Calculated properties

## Hf(NEtMe)4 adsorbed on bare Ti(0001), molecular adsorption, coverage 0.64 nm⁻²
vdW-DF2 results
remark: at best metastable, as a reacted form is lower in r2SCAN+rVV10
shortest Hf(adsorbate)-Ti(surface) bond length: 3.04 Å